{"formula": "4H-SiC(0001) covered by PtSb", "xc": "r2SCAN meta-GGA", "interface energy [J/m²]": 0.88}
{"formula": "P63/m Nb3S4(10-10) on Fd-3m ScNi2(110)", "xc": "r²SCAN+rVV10", "work of separation [J/m²]": 2.48, "shortest distance across [Å]": 2.06, "contact potential [eV]": 0.76}
{"formula": "zinc-blende BeTe(100) on top of Ruddlesden-Popper Ba₂ZrS₄(001)", "xc": "r²SCAN+rVV10", "work of separation [J/m²]": 0.82, "shortest distance across [Å]": 2.00, "interface dipole [eV]": 2.72}
{"formula": "InAlAs₂(001) covered by TaB", "xc": "r²SCAN with HSE06 band edges", "remark": "this method failed its lab check", "electron barrier [eV]": 0.70, "hole barrier [eV]": 0.66}
{"formula": "monoclinic Y₂GeO₅(101̄) on top of orthorhombic Ag₃PS₄(100)", "xc": "r²SCAN+rVV10", "work of separation [J/m²]": 0.53, "shortest distance across [Å]": 2.17, "interface dipole [eV]": -0.10}
{"formula": "Ga- or In-site Be at the In₀.₅Ga₀.₅P-on-GaAs(001) interface", "case": "0.78×10¹⁴ per cm²", "xc": "r2SCAN meta-GGA", "segregation energy (from the interior of GaAs) [eV]": -0.02, "segregation energy (from the interior of In0.5Ga0.5P) [eV]": -0.19}
{"formula": "Pt(111)/CoSi(001)", "xc": "r²SCAN+rVV10", "remark": "this method failed its lab check", "work of separation [J/m²]": 3.85, "work of adhesion (at most twice the metal's surface energy) [J/m²]": 3.85, "contact angle [degrees]": 34}
{"formula": "tetragonal TiGa₃(101) on top of hexagonal SrPd₅(0001)", "xc": "r²SCAN+rVV10", "work of separation [J/m²]": 4.20, "shortest distance across [Å]": 2.40, "contact potential [eV]": -0.56}
{"formula": "monolayer MoS₂ covered by a-Ge₀.₈Si₀.₂O₁.₂₂N₀.₅₂", "xc": "dielectric-dependent PBE0", "remark": "a learned potential made the glass; this method failed its lab check", "theoretical insulator gap [eV]": 4.950}
{"formula": "Mo(110)/Li₂SiO₃(100)", "xc": "r²SCAN+rVV10 with HSE06 band edges", "electron barrier [eV]": 2.75}
{"formula": "BePd on AlN(0001)", "xc": "r2SCAN meta-GGA", "interface energy [J/m²]": 1.11}
{"formula": "tetragonal CuGaSe₂(101)/hexagonal InN(112̄0) heterointerface", "xc": "r²SCAN+rVV10 with HSE06 band edges", "valence offset (film less substrate) [eV]": 0.44, "conduction offset (film less substrate) [eV]": 1.12}
{"formula": "tetragonal Zn₃P₂(001)/tetragonal Ga₂AsP(001) [zincblende (100)] heterointerface", "xc": "r²SCAN+rVV10 with HSE06 band edges", "valence offset (film less substrate) [eV]": 0.48, "conduction offset (film less substrate) [eV]": -0.11}
{"formula": "SiO₂ on Si₀.₇₅Ge₀.₂₅(001) with Cu incorporated interstitially at the interface", "case": "1.66×10¹⁴ per cm²", "xc": "r2SCAN meta-GGA", "remark": "a nearly equal site gives another shift; an idealized interface; this method failed its lab check", "segregation energy (from the interior of Si0.75Ge0.25) [eV]": 0.10}
{"formula": "hexagonal WC(112̄0) contact on rhombohedral NiTiO₃(0001)", "xc": "r²SCAN+rVV10 with HSE06 band edges", "remark": "this method failed a lab check: a barrier's change between two metals on one substrate", "electron barrier [eV]": 0.88, "hole barrier [eV]": 3.29}
{"formula": "P2/c Lu2WO6(100) on Pnma MoO3(100)", "xc": "r²SCAN+rVV10 with HSE06 band edges", "valence offset (film less substrate) [eV]": 2.12, "conduction offset (film less substrate) [eV]": 3.66}
{"formula": "Al(111)/BeAl₂O₄(101)", "xc": "r²SCAN+rVV10 with HSE06 band edges", "electron barrier [eV]": 3.55}
{"formula": "cubic FeCo(110) on top of β-YSF(0001)", "xc": "r²SCAN+rVV10", "shortest distance across [Å]": 2.00, "interface dipole [eV]": -0.15}
{"formula": "AlGaN₂(101̄0) covered by V", "xc": "r²SCAN with HSE06 band edges", "remark": "this method failed its lab check", "electron barrier [eV]": 1.68, "hole barrier [eV]": 2.51}
{"formula": "Fd-3m LaPt2(111) on Fm-3m Ar(111)", "xc": "r²SCAN+rVV10 with HSE06 band edges", "remark": "this method failed a lab check: a barrier's change between two metals on one substrate", "electron barrier [eV]": 2.73, "hole barrier [eV]": 7.69}
{"formula": "tetragonal ZrS(001) on top of tetragonal AlGaAs₂(001) [zincblende (100)]", "xc": "r²SCAN+rVV10", "shortest distance across [Å]": 2.71, "interface dipole [eV]": -1.49}
{"formula": "S in place of Si at the interface of CoSi2(111) on Si(111), type A", "case": "1.95×10¹⁴ per cm²", "xc": "r2SCAN meta-GGA", "remark": "a nearly equal site gives another shift; a lone dopant may differ; an idealized interface; this method failed its lab check", "electron barrier [eV]": 0.39, "hole barrier [eV]": 0.38}
{"formula": "P42/mbc SeO2(100) on Pnma SrCO3(100)", "xc": "r²SCAN+rVV10", "work of separation [J/m²]": 0.67, "shortest distance across [Å]": 2.49, "interface dipole [eV]": 0.72}
{"formula": "interstitial K at the SiO₂/Si(001) interface, rough model", "case": "0.42×10¹⁴ per cm²", "xc": "r2SCAN meta-GGA", "remark": "a nearly equal site gives another shift; includes band bending; an idealized interface; this method failed its lab check", "potential step from the dopant (rise of SiO2's bands against Si's) [eV]": -1.16}
{"formula": "rhombohedral LaAlO₃(101̄4) (distorted by relaxation) on top of fluorite-type NiSi₂(110)", "xc": "r²SCAN+rVV10", "remark": "an idealized interface; this method failed its lab check", "inverse interface capacitance with relaxed ions [m²/F]": 0.7, "added equivalent oxide thickness with relaxed ions [Å]": 0.3}
{"formula": "fcc Pt(100) on top of triclinic HfZrO₄(101) [baddeleyite (-101)]", "xc": "r²SCAN+rVV10", "shortest distance across [Å]": 1.97, "interface dipole [eV]": 0.87}
{"formula": "InAlAs₂ covered by a-Ga₀.₉Ti₀.₁O₁.₅₅", "xc": "dielectric-dependent PBE0", "remark": "a learned potential made the glass; this method failed its lab check", "theoretical insulator gap [eV]": 4.838}
{"formula": "rhombohedral MgTiO₃(101̄4) on top of cubic Dy₂O₃(110)", "xc": "r²SCAN+rVV10", "work of separation [J/m²]": 1.58, "shortest distance across [Å]": 1.86, "interface dipole [eV]": 1.42}
{"formula": "cubic ErSb(100) on top of monoclinic CoGe(001)", "xc": "r²SCAN+rVV10", "shortest distance across [Å]": 2.36, "contact potential [eV]": 0.22}
{"formula": "Ba(110)/Pd₂Si(112̄1)", "xc": "r²SCAN+rVV10", "remark": "this method failed its lab check", "work of separation [J/m²]": 2.07, "work of adhesion (at most twice the metal's surface energy) [J/m²]": 0.80, "contact angle [degrees]": 0}
{"formula": "trigonal Sc₂C(0001) on top of tetragonal InGaAs₂(112) [zincblende (110)]", "xc": "r²SCAN+rVV10", "shortest distance across [Å]": 2.69, "interface dipole [eV]": -0.21}
{"formula": "Pt(001)/B₂O₃(011̄1)", "xc": "r²SCAN+rVV10", "spacing [Å]": 2.56}